DFT results

DFT (r2SCAN) gives Mn5Pd4Pt (No. 47) a Mn 3d electron count per atom (filled states) of 5.4, a barycentre of the filled part of the Mn 3d band referenced to the Fermi energy of -3.91 eV, a Pd 4d electron count per atom (filled states) of 9.4, a barycentre of the filled part of the Pd 4d band referenced to the Fermi energy of -3.84 eV, a Pt 5d electron count per atom (filled states) of 9.1 and a barycentre of the filled part of the Pt 5d band referenced to the Fermi energy of -4.09 eV.
DFT (r2SCAN) predicts that SrNiAl3 (No. 62) has a Sr 4d partial density of states at the Fermi level per eV per Sr atom of 0.43, a Ni 3d partial density of states at the Fermi level per eV per Ni atom of 0.31 and an Al 3p partial density of states at the Fermi level per eV per Al atom of 0.31.
DFT (r2SCAN) predicts that ScCu2Al3 (No. 191) has an E_form of -0.38 eV atom⁻¹.
r²SCAN+rVV10 gives CuAu2GeTe4 (No. 82) a modulus of rigidity (G) of 16.5 GPa, a Young modulus of 45.3 GPa, a Poisson's ratio of 0.38, a density of 7.64 g cm⁻³, an incompressibility K of 61.5 GPa and a universal elastic anisotropy index of 1.1.
r²SCAN+rVV10 predicts that Ba3Ce2ThAs6 (No. 12) has an energy above hull (E_hull) of 18 meV atom⁻¹, an E_coh of 4.86 eV atom⁻¹, a density of 6.13 g cm⁻³ and a ΔEf with SOC of -1.524 eV atom⁻¹.
r²SCAN+rVV10 predicts that BaSn3Sb2 (No. 12) has a bandgap calculated with spin–orbit coupling (SOC) of 0.00 eV.
r²SCAN+rVV10 gives KLiTcCl6 (No. 163) a B/G of 2.22, a vl of 3.41 km/s, a transverse speed of sound of 1.81 km/s, an average speed of sound of 2.02 km/s, a characteristic Debye temperature Θ of 202 K and a minimum phonon thermal conductivity of 0.44 W m-1 K-1.
r²SCAN+rVV10 predicts that Fr5AgO2Se (No. 123) has an Ag 4d electron count per atom (filled states) of 9.6, a mean energy of the filled silver 4d states measured from the valence band edge of -3.76 eV, an O 2p electron count per atom (filled states) of 5.3, a mean energy of the filled oxygen 2p states measured from the valence band edge of -1.46 eV, a Se 4p electron count per atom (filled states) of 5.3 and a mean energy of the filled selenium 4p states measured from the valence band edge of -1.02 eV.